Simulation summary

Crystal	Symmetry	Functional	Result
Hf1 In2 Ni2 Pd2 Zr1	P4̄m2, No. 115	DFT-r2SCAN	field gradient Vzz (Hf) 1.39 ×10²¹ V/m²; field gradient's asymmetry (Hf) 0.00; quadrupole coupling size (Hf) 113 MHz; highest NQR line (Hf) 24.2 MHz; field gradient Vzz (Zr) -0.06 ×10²¹ V/m²; field gradient's asymmetry (Zr) 0.00
Eu4 Ni1 O12 Re2	R3m, No. 160	DFT-HSE06	computed least direct gap 0.28 eV
Nb1 O6 Rb1 U1	Imma, No. 74	DFT-r2SCAN	electrons per atom (filled shells, Nb 4d) 2.4; band centre from the valence band top (filled shells, Nb 4d) -3.61 eV; electrons per atom (filled shells, O 2p) 4.7; band centre from the valence band top (filled shells, O 2p) -2.15 eV
Al1 Pt1 Ti1	P6̄2c, No. 190	DFT-r2SCAN	interband ε2 (0.5 eV) 27; interband ε2 (0.75 eV) 40; interband ε2 (1 eV) 40; interband ε2 (1.25 eV) 38; interband ε2 (1.5 eV) 37; interband ε2 (2 eV) 27
Au4 Pd2 Sr1	I4/mmm, No. 139	DFT-r2SCAN	states at the Fermi level per eV per atom of its element (Sr 4d) 0.30; states at the Fermi level per eV per atom of its element (Pd 4d) 0.42; states at the Fermi level per eV per atom of its element (Au 5d) 0.084
Hg1 O8 Pu1 V2	C2/m, No. 12	DFT-r2SCAN	electron density of states mass 16 m_e; effective density of conduction states at 300 K 1.6e+21 per cm³; distance to the next conduction band of its spin 0.25 eV; distance to the conduction bottom of the other spin 0.79 eV; hole mass 17 m_e; hole density of states mass 12 m_e
Al1 La2 Se1	Cmcm, No. 63	r2SCAN+rVV10	volume 29.2 Å³ per atom
CsK2GaSb2	Ibam	r2SCAN+rVV10	electrons per atom (filled shells, Cs 5p) 6.0; band centre from the valence band top (filled shells, Cs 5p) -10.12 eV; electrons per atom (filled shells, K 3p) 6.0; band centre from the valence band top (filled shells, K 3p) -14.74 eV; electrons per atom (filled shells, Ga 4s) 1.2; band centre from the valence band top (filled shells, Ga 4s) -6.12 eV
Ba2 Cu1 Ir3 O12	P1̄, No. 2	r2SCAN+U	site moments (Cu) -0.11 μB
copper(I) selenide	C2/m, No. 12	r2SCAN+rVV10	reflectance (450 nm) 36 %; reflectance (550 nm) 41 %; reflectance (633 nm) 46 %; reflectance (650 nm) 46 %
BaMnSe3	C2/c	r2SCAN+rVV10	energy above hull 26 meV/atom; cohesive energy 4.11 eV/atom; density 5.67 g/cm³
Rb2 Se6 Ti1 Y2	C2/m, No. 12	r2SCAN+rVV10	field gradient Vzz (Rb) -5.33 ×10²¹ V/m²; field gradient's asymmetry (Rb) 0.27; quadrupole coupling size (Rb) 17.2 MHz; highest NQR line (Rb) 8.71 MHz; field gradient Vzz (Y) 1.05 ×10²¹ V/m²; field gradient's asymmetry (Y) 0.17
Al2 Au1 Cu1	Pmm2, No. 25	DFT-r2SCAN	width of hyperbolic range 0.00 eV; mean interband ε2 from 800 to 2500 nm 52
Co1 Na2 O4 Pb1	I4̄, No. 82	r2SCAN+U	distance to the next valence band of its spin 0.24 eV; distance to the valence top of the other spin 0.15 eV
In3 Mn1 Na3 O8	R3̄m, No. 166	r2SCAN+U	electron mass (in the ab plane) 1.4 m_e; electron mass (along c) 2.2 m_e
C₁₀H₁₃NO₄	P1̄, No. 2	r2SCAN+rVV10	electron mass (at 13° from the normal to the bc plane) 0.90 m_e; electron mass (at 18° from b) 4.8 m_e; electron mass (at 16° from the normal to the ab plane) 8.5 m_e
SrAu6Ga	R-3m	DFT-r2SCAN	states at the Fermi level per eV per atom of its element (Sr 4d) 0.18; states at the Fermi level per eV per atom of its element (Au 5d) 0.049; states at the Fermi level per eV per atom of its element (Ga 4s) 0.070; states at the Fermi level per eV per atom of its element (Ga 4p) 0.30
Ag1 Au2 In2 Mg5	P4/mbm, No. 127	DFT-r2SCAN	resistivity times mean free path along worst axis 15.9 ×10⁻¹⁶ Ω m²
At3 Br1 Rb4	Cmmm, No. 65	r2SCAN+rVV10	electrons per atom (filled shells, Rb 4p) 6.0; band centre from the valence band top (filled shells, Rb 4p) -9.87 eV; electrons per atom (filled shells, At 6p) 5.7; band centre from the valence band top (filled shells, At 6p) -0.59 eV; electrons per atom (filled shells, Br 4p) 5.8; band centre from the valence band top (filled shells, Br 4p) -1.35 eV
Co2 Sn5	C2/c, No. 15	DFT-r2SCAN	field gradient Vzz (Co) 3.28 ×10²¹ V/m²; field gradient's asymmetry (Co) 0.20; quadrupole coupling size (Co) 33.3 MHz; highest NQR line (Co) 7.10 MHz
Ag5 Al2 Mg1	I4/mmm, No. 139	DFT-r2SCAN	interband ε2 (3 eV) 12; interband ε2 (5 eV) 3.0
Na4CuAgAs2	C2/m	DFT-r2SCAN	electron mass (at 8° from c) 0.20 m_e; electron mass (at 8° from the normal to the bc plane) 0.51 m_e; electron mass (along b) 0.78 m_e
O8 P2 Sn1 Sr1	P3̄, No. 147	r2SCAN shifted to the HSE06 gap	refractive index at long wavelengths 1.67; electronic permittivity 2.80; refractive index at 589 nm 1.69; birefringence at long wavelengths 0.040; birefringence at 589 nm 0.043; Abbe number 67
NaRa4B3N6	Im-3m	DFT-r2SCAN	electron effective mass 0.32 electron masses